DFT results

NaBa2IO6 (space group Fm-3m); DFT-r2SCAN; occupation n_5p per Ba atom: 5.9; Ba 5p-band center vs. VBM (occupied states): -10.50 eV; occupation n_5p per I atom: 1.4; I 5p-band center vs. VBM (occupied states): -5.60 eV; occupation n_2p per O atom: 5.2; O 2p-band center vs. VBM (occupied states): -1.90 eV
RhRuSrB$_{2}$ (space group I$\bar{4}$m2); DFT-r2SCAN; occupation n_4d per Ru atom: 7.4; ruthenium 4d band centre (filled states only, Fermi level at zero): -2.86 eV; occupation n_4d per Rh atom: 8.2; rhodium 4d band centre (filled states only, Fermi level at zero): -3.43 eV; occupation n_2p per B atom: 2.4; boron 2p band centre (filled states only, Fermi level at zero): -3.63 eV
Sn$_{3}$PtIrRhLa$_{3}$ (space group P$\bar{6}$); DFT-r2SCAN; occupation n_5d per La atom: 2.2; lanthanum 5d band centre (filled states only, Fermi level at zero): -2.54 eV; occupation n_4f per La atom: 0.2; lanthanum 4f band centre (filled states only, Fermi level at zero): -1.76 eV; occupation n_4d per Rh atom: 8.4; rhodium 4d band centre (filled states only, Fermi level at zero): -2.31 eV
Cu$_{4}$IrY$_{5}$ (space group P4/mmm); DFT-r2SCAN; occupation n_4d per Y atom: 2.2; yttrium 4d band centre (filled states only, Fermi level at zero): -2.17 eV; occupation n_5d per Ir atom: 8.0; iridium 5d band centre (filled states only, Fermi level at zero): -2.56 eV; occupation n_3d per Cu atom: 9.7; copper 3d band centre (filled states only, Fermi level at zero): -3.16 eV
Zn$_{3}$Cu$_{9}$Ca$_{2}$ (space group C222); DFT-r2SCAN; occupation n_3d per Cu atom: 9.8; copper 3d band centre (filled states only, Fermi level at zero): -3.09 eV; occupation n_3d per Zn atom: 10; zinc 3d band centre (filled states only, Fermi level at zero): -7.48 eV
strontium fluoroiodide (SrIF) (space group P4/nmm); r²SCAN+rVV10; occupation n_5p per I atom: 5.7; I 5p-band center vs. VBM (occupied states): -0.95 eV; occupation n_2p per F atom: 5.8; F 2p-band center vs. VBM (occupied states): -4.28 eV
MnRb$_{2}$H$_{5}$ (space group P4/mmm); DFT-r2SCAN; occupation n_4p per Rb atom: 6.0; Rb 4p-band center vs. VBM (occupied states): -12.06 eV; occupation n_3d per Mn atom: 5.4; Mn 3d-band center vs. VBM (occupied states): -3.52 eV; occupation n_1s per H atom: 1.4; H 1s-band center vs. VBM (occupied states): -3.57 eV
Ga$_{4}$Au$_{5}$Ni (space group C2/m); DFT-r2SCAN; occupation n_3d per Ni atom: 8.9; nickel 3d band centre (filled states only, Fermi level at zero): -2.19 eV; occupation n_5d per Au atom: 9.6; gold 5d band centre (filled states only, Fermi level at zero): -4.80 eV; occupation n_4s per Ga atom: 1.3; gallium 4s band centre (filled states only, Fermi level at zero): -6.50 eV
ZnTi$_{3}$CN (space group P$\bar{3}$m1); DFT-r2SCAN; occupation n_2p per N atom: 4.2; nitrogen 2p band centre (filled states only, Fermi level at zero): -5.64 eV
Pd5InGe (space group P4/mmm); DFT-r2SCAN; occupation n_4s per Ge atom: 1.4; germanium 4s band centre (filled states only, Fermi level at zero): -9.32 eV; occupation n_4p per Ge atom: 2.7; germanium 4p band centre (filled states only, Fermi level at zero): -3.85 eV
SrCaZnGa (space group Amm2); DFT-r2SCAN; occupation n_3d per Zn atom: 10; zinc 3d band centre (filled states only, Fermi level at zero): -7.21 eV; occupation n_4s per Ga atom: 1.7; gallium 4s band centre (filled states only, Fermi level at zero): -5.81 eV; occupation n_4p per Ga atom: 3.4; gallium 4p band centre (filled states only, Fermi level at zero): -1.39 eV
Mg$_{3}$La (space group P6$_{3}$/mmc); DFT-r2SCAN; occupation n_5d per La atom: 3.3; lanthanum 5d band centre (filled states only, Fermi level at zero): -0.98 eV; occupation n_4f per La atom: 0.1; lanthanum 4f band centre (filled states only, Fermi level at zero): -0.61 eV
BaSr$_{2}$OsO$_{8}$ (space group P2/m); DFT-r2SCAN; occupation n_5p per Ba atom: 5.9; Ba 5p-band center vs. VBM (occupied states): -11.32 eV; occupation n_5d per Os atom: 4.6; Os 5d-band center vs. VBM (occupied states): -6.45 eV; occupation n_2p per O atom: 4.8; O 2p-band center vs. VBM (occupied states): -3.03 eV
AcNp2F11 (space group Ibam); r²SCAN+U; occupation n_5f per Np atom: 3.6; Np 5f-band center vs. VBM (occupied states): -0.74 eV; occupation n_2p per F atom: 5.4; F 2p-band center vs. VBM (occupied states): -3.37 eV
Al$_{4}$AuCuSr$_{2}$ (space group Amm2); DFT-r2SCAN; occupation n_3d per Cu atom: 9.7; copper 3d band centre (filled states only, Fermi level at zero): -3.72 eV; occupation n_5d per Au atom: 9.6; gold 5d band centre (filled states only, Fermi level at zero): -5.88 eV; occupation n_3p per Al atom: 2.6; aluminum 3p band centre (filled states only, Fermi level at zero): -2.70 eV
Cr$_{5}$LiS$_{8}$ (space group Cm); DFT-r2SCAN; occupation n_3d per Cr atom: 4.7; Cr 3d-band center vs. VBM (occupied states): -2.18 eV; occupation n_3p per S atom: 4.7; S 3p-band center vs. VBM (occupied states): -2.99 eV
Mo2P3 (space group P-6m2); DFT-r2SCAN; occupation n_4d per Mo atom: 5.5; molybdenum 4d band centre (filled states only, Fermi level at zero): -3.61 eV; occupation n_3p per P atom: 3.4; phosphorus 3p band centre (filled states only, Fermi level at zero): -4.79 eV
Au$_{2}$PtNb$_{2}$ (space group Immm); DFT-r2SCAN; occupation n_4d per Nb atom: 4.3; niobium 4d band centre (filled states only, Fermi level at zero): -2.46 eV; occupation n_5d per Pt atom: 8.8; platinum 5d band centre (filled states only, Fermi level at zero): -4.13 eV; occupation n_5d per Au atom: 9.6; gold 5d band centre (filled states only, Fermi level at zero): -5.19 eV
Pd$_{6}$SrSiAs$_{3}$ (space group P$\bar{6}$m2); DFT-r2SCAN; occupation n_4p per As atom: 3.7; arsenic 4p band centre (filled states only, Fermi level at zero): -3.98 eV
V$_{2}$CuTe$_{4}$ (space group Pm); DFT-r2SCAN; occupation n_5p per Te atom: 4.5; tellurium 5p band centre (filled states only, Fermi level at zero): -2.75 eV
Ag3InGa8Se14 (space group Cm); r²SCAN+rVV10; occupation n_4d per Ag atom: 9.8; Ag 4d-band center vs. VBM (occupied states): -3.05 eV; occupation n_5s per In atom: 1.9; In 5s-band center vs. VBM (occupied states): -2.87 eV; occupation n_5p per In atom: 0.8; occupation n_4s per Ga atom: 1.0
TeS2 (space group R-3m); r²SCAN+rVV10; occupation n_5s per Te atom: 2.0; Te 5s-band center vs. VBM (occupied states): -11.23 eV; occupation n_5p per Te atom: 3.0; occupation n_3p per S atom: 4.5; S 3p-band center vs. VBM (occupied states): -2.69 eV
Rh$_{3}$Fe$_{6}$N (space group R$\bar{3}$m); DFT-r2SCAN; occupation n_3d per Fe atom: 6.5; iron 3d band centre (filled states only, Fermi level at zero): -3.06 eV; occupation n_4d per Rh atom: 8.4; rhodium 4d band centre (filled states only, Fermi level at zero): -2.61 eV; occupation n_2p per N atom: 4.4; nitrogen 2p band centre (filled states only, Fermi level at zero): -6.35 eV
Ba3CaTc2N6 (space group P-3m1); DFT-r2SCAN; occupation n_5p per Ba atom: 6.0; Ba 5p-band center vs. VBM (occupied states): -12.80 eV; occupation n_4d per Tc atom: 4.9; Tc 4d-band center vs. VBM (occupied states): -3.85 eV; occupation n_2p per N atom: 4.2; N 2p-band center vs. VBM (occupied states): -2.81 eV
Y$_{5}$S$_{7}$ (space group C2/m); DFT-r2SCAN; occupation n_4d per Y atom: 1.8; occupation n_3p per S atom: 4.8; sulfur 3p band centre (filled states only, Fermi level at zero): -4.43 eV
In$_{2}$Pd$_{2}$Sr (space group P4/nmm); DFT-r2SCAN; occupation n_4d per Pd atom: 9.4; palladium 4d band centre (filled states only, Fermi level at zero): -3.02 eV; occupation n_5s per In atom: 1.3; indium 5s band centre (filled states only, Fermi level at zero): -5.64 eV; occupation n_5p per In atom: 2.2; indium 5p band centre (filled states only, Fermi level at zero): -2.42 eV
Mn3ZnGa2 (space group P4/mmm); DFT-r2SCAN; occupation n_3d per Mn atom: 5.8; manganese 3d band centre (filled states only, Fermi level at zero): -2.60 eV; occupation n_3d per Zn atom: 9.9; zinc 3d band centre (filled states only, Fermi level at zero): -7.48 eV; occupation n_4s per Ga atom: 1.2; gallium 4s band centre (filled states only, Fermi level at zero): -7.20 eV
Rb3TlIn2O6 (space group C2/m); DFT-r2SCAN; occupation n_5s per In atom: 0.6; In 5s-band center vs. VBM (occupied states): -3.99 eV; occupation n_5p per In atom: 0.8; In 5p-band center vs. VBM (occupied states): -2.27 eV; occupation n_2p per O atom: 5.0; O 2p-band center vs. VBM (occupied states): -1.39 eV
RbAsClF$_{3}$ (space group P$\bar{1}$); DFT-r2SCAN; occupation n_4p per Rb atom: 6.0; Rb 4p-band center vs. VBM (occupied states): -8.52 eV; occupation n_4s per As atom: 1.6; As 4s-band center vs. VBM (occupied states): -7.29 eV; occupation n_4p per As atom: 1.4; As 4p-band center vs. VBM (occupied states): -4.54 eV
ZnMn$_{3}$O$_{7}$·3H$_{2}$O (space group R$\bar{3}$); r²SCAN+U+rVV10; occupation n_3d per Zn atom: 9.9; Zn 3d-band center vs. VBM (occupied states): -3.94 eV; occupation n_3d per Mn atom: 4.8; Mn 3d-band center vs. VBM (occupied states): -3.94 eV; occupation n_2p per O atom: 5.0; O 2p-band center vs. VBM (occupied states): -3.32 eV
CuAsSe$_{2}$ (space group Pnma); r²SCAN+rVV10; occupation n_3d per Cu atom: 9.7; Cu 3d-band center vs. VBM (occupied states): -2.27 eV; occupation n_4s per As atom: 1.9; As 4s-band center vs. VBM (occupied states): -10.90 eV; occupation n_4p per As atom: 2.8; occupation n_4p per Se atom: 4.5
C$_{12}$H$_{20}$CoN$_{6}$O$_{8}$S$_{2}$ (space group C2/m); r²SCAN+rVV10; occupation n_3d per Co atom: 7.2; Co 3d-band center vs. VBM (occupied states): -1.97 eV; occupation n_2p per C atom: 2.5; C 2p-band center vs. VBM (occupied states): -6.20 eV; occupation n_2p per O atom: 4.8; O 2p-band center vs. VBM (occupied states): -5.05 eV